DFT results

Formula  Symmetry  Functional  Result
CePd₂Al₈  C2/m  r²SCAN  average volume of cerium atoms by Bader partitioning 22.0 Å3; average volume of palladium atoms by Bader partitioning 32.0 Å3; average volume of aluminum atoms by Bader partitioning 13.6 Å3
Y2Pt2Ge  C2/c  r²SCAN  average volume of yttrium atoms by Bader partitioning 15.1 Å3; average volume of platinum atoms by Bader partitioning 25.0 Å3; average volume of germanium atoms by Bader partitioning 21.2 Å3
Ti<sub>2</sub>RuCu  P4/mmm, tetragonal  r²SCAN  average volume of titanium atoms by Bader partitioning 10.0 Å3; average volume of ruthenium atoms by Bader partitioning 21.3 Å3; average volume of copper atoms by Bader partitioning 16.1 Å3
C<sub>13</sub>H<sub>8</sub>AgF<sub>3</sub>N<sub>2</sub>O<sub>3</sub>S<sub>2</sub>  P-1, triclinic  r2SCAN+rVV10  average volume of silver atoms by Bader partitioning 22.0 Å3; average volume of carbon atoms by Bader partitioning 9.8 Å3; average volume of oxygen atoms by Bader partitioning 17.1 Å3; average volume of nitrogen atoms by Bader partitioning 13.1 Å3; average volume of hydrogen atoms by Bader partitioning 6.1 Å3; average volume of sulfur atoms by Bader partitioning 13.5 Å3
W<sub>3</sub>IrB<sub>3</sub>  Cmcm, orthorhombic  r²SCAN  average volume of tungsten atoms by Bader partitioning 12.9 Å3; average volume of iridium atoms by Bader partitioning 15.8 Å3; average volume of boron atoms by Bader partitioning 7.6 Å3
La<sub>3</sub>Ag<sub>2</sub>Sn<sub>4</sub>  C2/m, monoclinic  r²SCAN  average volume of lanthanum atoms by Bader partitioning 24.8 Å3; average volume of silver atoms by Bader partitioning 23.6 Å3; average volume of tin atoms by Bader partitioning 31.7 Å3
Zr<sub>6</sub>Bi<sub>2</sub>Sb  P-62m, hexagonal  r²SCAN  average volume of zirconium atoms by Bader partitioning 19.3 Å3; average volume of bismuth atoms by Bader partitioning 33.5 Å3; average volume of antimony atoms by Bader partitioning 29.5 Å3
CaCuBi  P6<sub>3</sub>/mmc, hexagonal  r2SCAN+rVV10  average volume of calcium atoms by Bader partitioning 14.8 Å3; average volume of copper atoms by Bader partitioning 20.0 Å3; average volume of bismuth atoms by Bader partitioning 38.3 Å3